Calculated properties

compound, space group, theory, remark, result
La2ScFeO6, P4/mmm, DFT-PBE, doubtful, largest on-site spin moment 2.174 μB
Sn3Ge2Si, Cm, PET-MAD-S 1.6 (machine-learned potential), without LO-TO splitting, maximum zone-center phonon frequency (no LO-TO splitting) 359 cm^-1